First-principles data

According to DFT (r2SCAN), a Si dangling bond (backed by three Si, a centre of the Pb family) with added OH near the interface of SiO2/Si(110) (distance from interface 2 into the Si: 0.8 Å) (remark: one site in one model; the site was built around H, so may be tight; a lower structure may be missing; not checked against measurements) has a ΔE_pass vs. O2 and H2 molecules, Fermi level at the Si midgap (exothermic < 0) of -3.95 eV and an energy of the passivation reaction consuming H2O and liberating 1/2 H2, for a Fermi level in the middle of the Si gap (negative values exothermic) of -1.46 eV.